We ran r²SCAN shifted to the HSE06 gap on Be1 O3 Zn2 (Imm2) and found that its static refractive index n(0) is 1.86, its high-frequency dielectric constant is 3.45, its refractive index at 589 nm is 1.89, its long-wavelength Δn is 0.026, its double refraction for 589 nm light is 0.026 and its Abbe number (ν_d) is 31.